{"compound": "As₆Cs₂KRb", "space_group": "Fmm2, #42", "method": "HSE06 hybrid DFT", "density [g/cm³]": 3.660, "mean distance to the nearest neighbour [Å]": 2.902, "lattice constant a [Å]": 9.109, "lattice constant b [Å]": 16.32, "lattice constant c [Å]": 10.25, "mean distance from Rb to its 10 nearest neighbours [Å]": 3.629}
{"compound": "Au₄NbTa₂Zr₃", "space_group": "Amm2, #38", "method": "r2SCAN meta-GGA", "formation energy [eV/atom]": -0.3}
{"compound": "La₅Sb₆Y", "space_group": "C2/m, #12", "system": "(010) surface, film 20.4 angstroms in thickness", "method": "HSE06 hybrid DFT", "density of states within about 0.2 eV of the Fermi level [states/eV per atom]": 0.127}
{"compound": "LuNaSe₂", "space_group": "R3̄m, #166", "system": "(112̄0) surface, film 4.0 angstroms in thickness", "method": "GGA-PBEsol", "electron affinity [eV]": 3.1}